fergusonite yttrium niobate (11-1) surface [C2/c], terminated by O over Y, from the bulk band edges by r2SCAN → ionization potential 5.93 eV
sapphire (aluminum oxide), pair made of a substitutional silicon impurity at the aluminum site and an aluminum monovacancy by HSE06 (remark: Si_Al–v_Al can rearrange into a lower defect; another spin is within 0.1 eV) → net spin moment (charge +1) 3 μB